Calculated properties

hybrid DFT (HSE06) predicts that Li3Cu (space group Pmm2) has a bulk modulus of 26 GPa.